Simulation summary

PBEsol on HSE06 geometries predicts that Cr at the Si position (CrSi) in 4H-SiC (4H polytype, charge +1, spin 1/2, on the hexagonal site of Si, about C1 symmetry, nucleus: Si with 4 C at 1.87 to 1.91 Å, 3.11 Å from the atom with the most spin) (remark: the isotropic part lacks core polarization) has a Si-29 contact hyperfine constant of -33.0 MHz and a ²⁹Si anisotropic hyperfine parameter b (with A∥ = a + 2b) of -2.67 MHz.
PBEsol on HSE06 geometries gives a defect pair of substitutional As and substitutional Pt (AsSi–PtSi) in Si (charge -1, spin 1, about C3v symmetry, nucleus: Si with 4 Si at 2.36 Å, 5.93 Å from the atom with the most spin, mean of 6 alike) (remark: the ground state is unsure; sensitive to the k-mesh; the isotropic part lacks core polarization) a Si-29 contact hyperfine constant of -24.4 MHz and a ²⁹Si anisotropic hyperfine parameter b (with A∥ = a + 2b) of -1.37 MHz.
PBEsol on HSE06 geometries predicts that the Ta interstitial (Ta_i) in β-Si3N4 (charge +2, spin 3/2, about S6 symmetry, nucleus: Si with 4 N at 1.72 to 1.79 Å, 3.47 Å from the atom with the most spin, mean of 6 alike) (remark: the isotropic part lacks core polarization) has a Si-29 contact hyperfine constant of -9.53 MHz and a ²⁹Si anisotropic hyperfine parameter b (with A∥ = a + 2b) of -0.48 MHz.